{"formula": "Sr2CaPd4Sb3", "sg": "P-4m2", "case": "neutral Sb vacancy (5-fold site), 30-atom cell", "xc": "OFR2", "N(E) within ~0.4 eV of E_F [states/eV per atom]": 0.470}
{"formula": "L12 Ni3Sn", "sg": "Pm-3m", "case": "neutral Sn vacancy, 32-atom cell", "xc": "DFT-PBEsol", "N(E) within ~0.4 eV of E_F [states/eV per atom]": 1.113, "spin polarization ratio near the Fermi energy [%]": -15.23, "total spin moment m_s of the cell [μB]": 2.927, "largest local magnetic moment (spin contribution) [μB]": 0.179}
{"formula": "WMo2AlN4", "sg": "P3m1", "case": "neutral H interstitial, 32-atom cell", "xc": "optPBE-vdW", "N(E) within ~0.4 eV of E_F [states/eV per atom]": 0.505}
{"formula": "ordered W₀.₅Mo₀.₅Ge₀.₅Si₁.₅", "sg": "Cmcm, #63", "xc": "r2SCAN+D3(BJ)+SOC", "N(E) within ~0.4 eV of E_F [states/eV per atom]": 0.112}
{"formula": "Al₂Cu₄HfSr", "sg": "P6̄m2, #187", "xc": "DFT-r2SCAN", "N(E) within ~0.4 eV of E_F [states/eV per atom]": 0.438}
{"formula": "In₂SbSe", "sg": "C2/m, #12", "xc": "DFT-PBEsol", "N(E) within ~0.4 eV of E_F [states/eV per atom]": 0.325, "modulus of rigidity (Hill average) [GPa]": 28.17, "Hill Young's modulus E_H [GPa]": 72.98, "VRH Poisson's ratio": 0.295, "longitudinal sound speed in the polycrystalline material [km/s]": 3.745, "polycrystalline shear wave velocity [km/s]": 2.019}
{"formula": "Co3Cu4Ni", "sg": "Pm", "xc": "DFT-HSE06", "N(E) within ~0.4 eV of E_F [states/eV per atom]": 0.280, "spin polarization ratio near the Fermi energy [%]": -27.09, "largest local magnetic moment (spin contribution) [μB]": 2.008}
{"formula": "AgPdPt₂Mg₄", "sg": "R3̄m, #166", "case": "v_Pd⁰, 32-atom supercell", "xc": "DFT-r2SCAN", "N(E) within ~0.4 eV of E_F [states/eV per atom]": 0.314}
{"formula": "Zn₂Pu", "sg": "Fd3̄m, #227", "xc": "DFT-PBEsol", "N(E) within ~0.4 eV of E_F [states/eV per atom]": 1.800, "spin polarization ratio near the Fermi energy [%]": 67.11, "largest local magnetic moment (spin contribution) [μB]": 4.985}
{"formula": "TaFr₂Cl₆", "sg": "Fm3̄m, #225", "xc": "OFR2", "N(E) within ~0.4 eV of E_F [states/eV per atom]": 0.846}
{"formula": "hexagonal Nb₅Ge₃", "case": "Geᵢ⁰, 32-atom supercell", "xc": "DFT-r2SCAN", "N(E) within ~0.4 eV of E_F [states/eV per atom]": 0.562}
{"formula": "RhNb₇", "sg": "R3̄m, #166", "case": "v_Nb⁰ (site 1 of 3), 32-atom supercell", "xc": "DFT-r2SCAN", "N(E) within ~0.4 eV of E_F [states/eV per atom]": 0.931}